Computed values

Sc-Mg-In compound ScMgIn₆ (P4/mmm) by r2SCAN => plasma frequency 6.44 eV, rms Fermi velocity 8.57 ×10⁵ m/s, resistivity times mean free path 10.7 ×10⁻¹⁶ Ω m², lowest plasma frequency 6.37 eV, highest plasma frequency 6.47 eV, resistivity times mean free path along best axis 10.7 ×10⁻¹⁶ Ω m²
Tb5DyN6 (C2/m) by r2SCAN shifted to the HSE06 gap => refractive index at long wavelengths 3.18, electronic permittivity 10.1, refractive index at 589 nm 2.88, birefringence at long wavelengths 0.000, birefringence at 589 nm 0.008, onset of direct absorption at 1 per μm 1.18 eV
Sr-Pt-Zn compound SrPt₂Zn₅ (Immm) by r2SCAN => absorption of a small sphere in water (400 to 700 nm) 23 μm²/μm³, absorption of a small sphere in water (700 to 1350 nm) 3.9 μm²/μm³
sodium calcium neptunium selenide Na₂CaNpSe₄ (P2/m) by r2SCAN+rVV10 => field gradient Vzz (Ca) 0.66 ×10²¹ V/m², field gradient's asymmetry (Ca) 0.28, quadrupole coupling size (Ca) 0.651 MHz, highest NQR line (Ca) 0.138 MHz
Cs2KMn(CN)6 (P21/c) by r2SCAN => other spins edge below the valence band top 1.12 eV, other spins edge above the conduction band bottom 2.50 eV
potassium sodium magnesium chloride KNaMgCl₄ (P2₁/m) by r2SCAN+rVV10 => mean electron mass 0.44 electron masses
iron uranate (Pca2₁) by r2SCAN+U => mean spins with what they induce (Fe) 4 μB
cesium potassium cobalt chloride CsKCoCl₄ (P2₁/m) by HSE06 => sizes of the largest moments within atomic spheres (Co) 2.57 μB
potassium lead scandium chloride KPbScCl₆ (P3̄1c) by HSE06 => theoretical band gap 5.06 eV
niobium aluminum antimonide Nb₅AlSb₂ (I4/mcm) by r2SCAN => elastic constant (C11) 320 GPa, elastic constant (C12) 115 GPa, elastic constant (C13) 96.5 GPa, elastic constant (C33) 291 GPa, elastic constant (C44) 84.6 GPa, elastic constant (C66) 96.9 GPa
Zr2Ir3Ga9 (Cmcm) by r2SCAN => resistivity times mean free path along worst axis 96.8 ×10⁻¹⁶ Ω m²
Ca-Cu-Al compound Ca₂Cu₂Al₃ (C2/m) by r2SCAN => wavelength (dip in reflectance) 500 nm, reflectance (dip in reflectance) 53 %
NbMo₂Se₂S₄ (R3m) by r2SCAN+rVV10 => energy of formation -0.94 eV per atom
Rh2Sb (Pnma) by r2SCAN => shear modulus 54.6 GPa, Young's modulus 149 GPa, Poisson ratio 0.36, density 11.3 g/cm³, hydrostatic bulk modulus 177 GPa, universal anisotropy index 0.35
sodium thallium rhenium chloride NaTlReCl₆ (P3̄1c) by r2SCAN+rVV10 => nearest neighbours (Re–Cl) 2.36 Å, nearest neighbours (Na–Cl) 2.76 Å, nearest neighbours (Tl–Cl) 3.12 Å
OsBr₆Cl₂ (P2₁/c) by r2SCAN+rVV10 => nearest neighbours (Os–Cl) 2.27 Å, nearest neighbours (Os–Br) 2.50 Å, nearest neighbours (Br–Br) 2.54 Å